Computed values

Within HSE06, a Ga dangling bond (backed by three N) with added NH2 near the interface of HfO2 on GaN(0001) (d = 0.7 Å into GaN, interface 1: Ga-polar GaN(0001)/HfO₂) (remark: one site in one model; the site was built around H, so may be tight; a lower structure may be missing; the passivant also bonds to other atoms; its depth differs with its charge; not checked against measurements) is found to have an E_bind (>0 = bound) relative to free NH₂•, charge 0 before and after of 4.18 eV, a NH₂ dissociation energy to the free NH₂ radical, Fermi level at the valence-band edge of GaN of 2.92 eV, a NH₂-radical binding energy, positive if bound, Fermi level at the gap center of GaN of 2.91 eV and a NH₂ removal energy to a free NH₂ radical with E_F at the GaN conduction-band minimum of 4.18 eV.